DFT results

At the DFT-PBEsol level, the (0001) surface of FeRh4Si2 (R-3m) (19.9 Å thick layer) shows an average nearest-neighbor distance of 2.428 Å, a slab thickness between the outermost nuclei of 18.06 Å and a minimum nearest-neighbour distance of 2.393 Å.
At the hybrid DFT (HSE06) level, the (11-20) surface of MgZn4S4Te (R3m) (7.9 Å thick layer) shows an average nearest-neighbor distance of 2.331 Å, a slab thickness between the outermost nuclei of 7.181 Å and a minimum nearest-neighbour distance of 2.256 Å.
At the DFT (r2SCAN) level, the (0001) surface of Au3Cu (P63/mmc) (11.7 Å thick layer) shows an average nearest-neighbor distance of 2.768 Å, a slab thickness between the outermost nuclei of 9.567 Å and a minimum nearest-neighbour distance of 2.747 Å.
At the DFT (r2SCAN) level, the (100) surface of Sc3Se2S (Immm) (7.5 Å thick layer) shows an average nearest-neighbor distance of 2.575 Å, a slab thickness between the outermost nuclei of 5.946 Å and a minimum nearest-neighbour distance of 2.442 Å.
According to DFT (r2SCAN), the (110) surface of IrNiCuAl (F-43m) (8.2 Å thick layer) has an average nearest-neighbor distance of 2.484 Å, a slab thickness between the outermost nuclei of 6.559 Å and a minimum nearest-neighbour distance of 2.456 Å.
At the DFT-PBEsol level, a thin (001)-oriented layer of NiFe2Se4 (thickness ≈ 10 Å, Te substituted for the outermost Se) shows an average nearest-neighbor distance of 2.358 Å, a height difference Δz between the highest and lowest atoms of 10.42 Å and a distance from a substituted site to the nearest host atom in the film of 2.442 Å.
At the DFT-PBEsol level, a thin (111)-oriented layer of Rb2ZrBr6 (roughly 12 angstroms thick, using the ordered phase's crystallographic axes, outermost rubidium atoms replaced by thallium) shows an average nearest-neighbor distance of 2.799 Å, a height difference Δz between the highest and lowest atoms of 9.167 Å and a distance from a substituted site to the nearest host atom in the film of 3.193 Å.
At the DFT-PBEsol level, the (110) surface of TiMnIrGe (F-43m) (6.3 Å thick layer) shows an average nearest-neighbor distance of 2.513 Å, a slab thickness between the outermost nuclei of 4.569 Å and a minimum nearest-neighbour distance of 2.472 Å.
According to HSE06+D3, a sheet of InSnSe3 (P-31m) (2 layers) has an average nearest-neighbor distance of 2.593 Å, a height difference Δz between the highest and lowest atoms of 10.75 Å and an avg. interlayer spacing of 7.154 Å.
At the DFT (r2SCAN) level, the (110) surface of Li4IrO5 (I4/m) (9.4 Å thick layer) shows an average nearest-neighbor distance of 1.933 Å, a slab thickness between the outermost nuclei of 8.181 Å and a minimum nearest-neighbour distance of 1.894 Å.
According to r2SCAN+rVV10, a two-dimensional (2D) nanosheet of IrCo3Te8 (C2/m) (2L) has an average nearest-neighbor distance of 2.544 Å, a height difference Δz between the highest and lowest atoms of 8.427 Å and an avg. interlayer spacing of 5.565 Å.
At the hybrid DFT (HSE06) level, the (100) surface of InCrO3 (Pnma) (8.0 Å film) (remark: not the ground state) shows an average nearest-neighbor distance of 1.962 Å, a slab thickness between the outermost nuclei of 7.057 Å and a minimum nearest-neighbour distance of 1.856 Å.
According to DFT (r2SCAN), the (110) surface of Ti4RuFe3 (P4/mmm) (4.2 Å thick layer) has an average nearest-neighbor distance of 2.381 Å, a slab thickness between the outermost nuclei of 2.078 Å and a minimum nearest-neighbour distance of 2.349 Å.
According to hybrid DFT (HSE06), the (010) surface of CdZn3S4 (Cm) (7.7 Å thick layer) has an average nearest-neighbor distance of 2.312 Å, a slab thickness between the outermost nuclei of 6.410 Å and a minimum nearest-neighbour distance of 2.254 Å.
At the hybrid DFT (HSE06) level, the (100) surface of MgZn5O6 (C2/m) (19.1 Å thick layer) shows an average nearest-neighbor distance of 2.120 Å, a slab thickness between the outermost nuclei of 17.08 Å and a minimum nearest-neighbour distance of 2.105 Å.
According to DFT-PBEsol, the (10-10) surface of LaAgAl4Ge2 (R-3m) (4.9 Å thick layer) has an average nearest-neighbor distance of 2.590 Å, a slab thickness between the outermost nuclei of 4.597 Å and a minimum nearest-neighbour distance of 2.463 Å.
At the DFT (r2SCAN) level, the (0001) surface of Zn4Al3 (P63/m) (4.6 Å thick layer) shows an average nearest-neighbor distance of 2.725 Å, a slab thickness between the outermost nuclei of 2.626 Å and a minimum nearest-neighbour distance of 2.711 Å.
According to DFT-PBEsol, the (100) surface of InSn3 (I4/mmm) (9.3 Å thick layer) has an average nearest-neighbor distance of 3.209 Å, a slab thickness between the outermost nuclei of 7.496 Å and a minimum nearest-neighbour distance of 3.186 Å.
At the DFT (r2SCAN) level, the (11-20) surface of YNi2Cu (R-3m) (4.0 Å thick layer) shows an average nearest-neighbor distance of 2.439 Å, a slab thickness between the outermost nuclei of 2.224 Å and a minimum nearest-neighbour distance of 2.367 Å.
According to DFT-PBEsol, the (110) surface of TiW2Mn (F-43m) (10.8 Å thick layer) has an average nearest-neighbor distance of 2.586 Å, a slab thickness between the outermost nuclei of 8.758 Å and a minimum nearest-neighbour distance of 2.498 Å.
According to DFT-PBEsol, the (110) surface of MnPd3Al4 (P4/mmm) (10.5 Å thick layer) has an average nearest-neighbor distance of 2.554 Å, a slab thickness between the outermost nuclei of 8.694 Å and a minimum nearest-neighbour distance of 2.470 Å.
According to DFT (r2SCAN), the (110) surface of Ru3PtGeSi3 (P4mm) (4.2 Å thick layer) has an average nearest-neighbor distance of 2.454 Å, a slab thickness between the outermost nuclei of 2.290 Å and a minimum nearest-neighbour distance of 2.398 Å.
According to DFT (r2SCAN), the (001) surface of Cu8Sn (I4/mmm) (5.6 Å film) has an average nearest-neighbor distance of 2.499 Å, a slab thickness between the outermost nuclei of 4.148 Å and a minimum nearest-neighbour distance of 2.470 Å.
According to DFT (r2SCAN), the (10-11) surface of CaSn2Bi2 (R-3m) (7.7 Å thick layer) has an average nearest-neighbor distance of 2.968 Å, a slab thickness between the outermost nuclei of 7.447 Å and a minimum nearest-neighbour distance of 2.831 Å.